Calculated properties

[r²SCAN+rVV10] C19H17BrO2 (P-1): electrons per atom (filled shells, Br 4p) = 5.0, band centre from the valence band top (filled shells, Br 4p) = -2.13 eV
[r2SCAN] BaNiZn11 (C2/m): electrons per atom (filled shells, Ba 5p) = 6.0, band centre from the Fermi level (filled shells, Ba 5p) = -13.13 eV, electrons per atom (filled shells, Ni 3d) = 9.1, band centre from the Fermi level (filled shells, Ni 3d) = -1.72 eV, electrons per atom (filled shells, Zn 3d) = 10, band centre from the Fermi level (filled shells, Zn 3d) = -7.59 eV